Simulation summary

ThPt [Cmcm] / r2SCAN+rVV10 / volumetric mass density 14.56 g/cm³ / formation energy ΔEcp relative to the most competing phases -128 meV per atom / E_coh 7.55 eV per atom / N(EF) 0.60 per eV per atom
KCu4As2 [R-3m, no. 166] / r2SCAN+rVV10, from the Fermi surface / average plasma frequency ωp 4.05 eV
BaTaNbO6 [Pmc21] / PBEsol, at 300 K with vibrations / PBEsol volume at 300 K including vibrational effects 13.81 Å³ per atom
Th5In3 [P63/mcm, no. 193] / r2SCAN / ΔEf -0.26 eV per atom
ZnSb2 [P42/ncm] / r2SCAN+rVV10 / net magnetization 0.00 μB/atom
K2ZrO3 [Cmcm] / HSE06 / theoretical Eg (direct) 5.11 eV
La4O5S [P-3m1, no. 164] / HSE06 / theoretical E_gap 4.27 eV
MgIn2Te4 [I-42m, no. 121] / HSE06 / theoretical E_gap 1.52 eV
Y3Ni [Pnma] / r2SCAN / volumetric mass density 5.07 g/cm³ / formation energy ΔEcp relative to the most competing phases -11 meV per atom / E_coh 4.46 eV per atom / N(EF) 0.94 per eV per atom
SiBr2Cl4 [P1], gap: HSE06, wavelength: 360, thickness: 500 / r2SCAN+rVV10 with independent particles and HSE06's gap, at 360 nm / 360 nm refractive index 1.71 / optical anisotropy Δn (360 nm) 0.236
ScRh6SiP3 [P-6, no. 174] / r2SCAN / ΔEf -0.99 eV per atom
KSb3Te2 [P-3m1, no. 164] / r2SCAN / volume per atom 33.7 Å³ per atom
AcRu2Si2 [I4/mmm, no. 139] / PBEsol / PBEsol (∂P/∂T)_V at 300 K 2.37 MPa/K / PBEsol magnitude of the mean linear thermal expansivity at T = 300 K 7.2 ppm/K
Y3ScS2 [P4mm, no. 99] / r2SCAN / net magnetization 0.00 μB/atom
BiGa4AsTe4 [P3m1, no. 156] / r2SCAN+D4 / net magnetization 0.00 μB/atom
Sr2C2I [C2/c, no. 15] / r2SCAN / Fermi velocity (RMS average) 3.19 10⁵ m/s / plasma frequency anisotropy ωp,mid/ωp,min 1.7
ordered Ba0.75Sr0.25 [P63/mmc, no. 194] / r2SCAN / max. atomic moment 0.01 Bohr magnetons / magnetisation μ0M 0.00 T
Sc2O3 [R-3c, no. 167] / r2SCAN+D4 / net magnetization 0.00 μB/atom
HfZrTc4 [F-43m, no. 216] / PBEsol with the coupling to phonons / Sommerfeld coefficient 37.98 mJ/(mol K²)
TlSe-type In0.5Ga0.5Se / vdW-DF-cx / ΔEf -0.48 eV per atom
TlAcTe2 [R-3m, no. 166] / r2SCAN+rVV10 / ΔEf -1.33 eV per atom
AgCd(NO2)3 [R3, no. 146] / r2SCAN / ΔEf -0.30 eV per atom
B2 InTe / r2SCAN+rVV10, for the best-conducting or the mean polarisation / lowest plasmon energy (best-conducting or mean polarization) 14.13 eV
AlTiO3 [Pnma, no. 62] / r2SCAN+U / max. atomic moment 0.75 Bohr magnetons / magnetisation μ0M 0.00 T / min(E_non-FM) − EFM -1 meV per magnetic atom